Calculated properties

When AlV2Te4 in Fd-3m is calculated with r²SCAN+rVV10, the number of 3p electrons per aluminum atom in filled states is 1.8, the number of 3d electrons per vanadium atom in filled states is 3.8, the mean energy of the filled vanadium 3d states measured from the Fermi level is -1.07 eV, the number of 5s electrons per tellurium atom in filled states is 1.7, the mean energy of the filled tellurium 5s states measured from the Fermi level is -11.28 eV and the number of 5p electrons per tellurium atom in filled states is 4.5. When CeTeCl in #129 is calculated with r²SCAN+rVV10 shifted to the HSE06 gap, the refractive index n (λ → ∞) is 2.79, the high-frequency relative permittivity is 7.79, the optical constant n at 589 nm is 3.04, the long-wavelength birefringence is 0.199, the birefringence (λ = 589 nm) is 0.190 and the photon energy hν at the 1 per micron onset of direct absorption is 1.37 eV.